{"formula": "rhombohedral cerium palladium arsenide (CePd5As)", "sg": "R-3", "case": "(01-18) facet", "xc": "r2SCAN meta-GGA", "surface energy [J/m2]": 1.31}
{"formula": "tetragonal rubidium lithium zinc oxide (RbLiZn2O3)", "sg": "P42/mnm", "case": "(210) facet", "xc": "r²SCAN+rVV10", "surface energy [J/m2]": 0.98}